DFT results

1. monoclinic ordered AlSb0.4As0.6 (Cm, No. 8): PET-MAD-S 1.6 (machine-learned potential) mean atomic volume 25.4 Å^3/atom
2. AlB2-type YB2(11-20) surface, d_slab = 8.2 Å: DFT (PBE) mean density of states in a window of roughly ±0.2 eV centred on EF 0.367 states/eV per atom